Calculated properties

Formula & Space group & System & Theory & Remark & Result \\
\hline
(001) SnF4 surface & - & reaction SnCl2* + F* + HCl(g) → SnCl3* + HF(g) at a top Sn atom (originally bonded to 6 F), 1.65 nm² surface cell & ωB97M-V//r2SCAN+rVV10 & not checked against measurements; a state may be metastable & reaction energy of the ligand's uptake 0.48 eV \\
MoF5 adspecies on the Si termination of Mo3Si(110) & - & - & detailed balance with unit sticking on r2SCAN+rVV10//rev-vdW-DF2 & the same calculation in rev-vdW-DF2 missed its lab check on binding energies; some starts fell apart, so it may be short-lived & log10 of the desorption rate constant in s⁻¹ (200 °C) -13.2; log10 of the desorption rate constant in s⁻¹ (300 °C) -7.6; log10 of the desorption rate constant in s⁻¹ (400 °C) -3.7 \\
corundum (Al2O3) & - & complex formed by a C substitutional on Al and a missing O atom (C_Al–v_O), C1 geometry, q = +3 & PBEsol at r2SCAN's lattice & - & mean distance from C to 3 O neighbours (for the defect's C) 1.296 Å \\
CoSi & P2_13 & off-center substitutional H at the Co site & GGA-PBEsol & not checked against measurements & formation energy relative to that of H's most stable site (extreme Co-rich limit, where a native defect costs no energy) 2.00 eV; formation energy relative to that of H's most stable site (extreme Si-rich limit, where a native defect costs no energy) 0.00 eV; formation energy relative to that of H's most stable site (chemical potentials midway between their two extremes) 0.73 eV \\